compound	symmetry	functional	lattice constant a [Å]
Ba2ZrTiO6	Fm-3m	GGA-PBE	8.242